Simulation summary

Crystal; Method; Zn-F distance (centre to ligand) [Å]; Zn-O distance (centre to ligand) [Å]; Intrinsic atomic orbital charge on the central Zn [e]; Bader charge on the central Zn [e]
gaseous ZnF(OH); PBE0-D3(BJ); 1.725; 1.748; 1.48; 1.29